Simulation summary

Crystal, Space group, Functional, Calculated band gap [eV]
monoclinic NiFe2O4, C2/m, r2SCAN+U, 2.11
YRhZnSi, Cmcm, r2SCAN, 0.00
cubic CoGa2, Fm-3m, LDA, 0.00
monoclinic ClF·HF, P21, HSE06, 4.07